Within hybrid DFT (HSE06), a neutral Sr vacancy in Ge1 N2 Sr1 in No. 14 (32-atom cell) is found to have an average outward displacement of the defect's nearest neighbors of 0.130 Å and a largest displacement of a host atom of 0.435 Å.
Cr1 F6 Na1 (001) in No. 225 (8.1 Å film) was studied in DFT (PBEsol), where its E_vac − EF equals 7.42 eV.
Within hybrid DFT (HSE06), the (11-20) surface of ZnSiO3 in R3m (6.3 Å film) is found to have a calculated bandgap energy of 4.56 eV.
The (100) surface of ZrCoSi in P4/nmm (13.0 Å film) was studied in DFT-LDA, where its E_vac − EF equals 4.13 eV.